{"formula": "α-cristobalite SiO2(101) with 4.9 single silanols per nm²", "case": "band of the torsion of OH bonded to Si (one mode per cell) at the reacting site after the step B-O-H* + HfCl4 → B-O-HfCl3* + HCl (earlier: BCl3 binds at O-H and loses Cl as HCl, then H2O replaces the grafted group's Cl with OH, releasing HCl (twice)), 1.6 nm² cell", "xc": "PBEsol", "remark": "not checked against measurements; the product may have lower forms", "IR intensity per cell with the field normal to the surface [km/mol]": 13}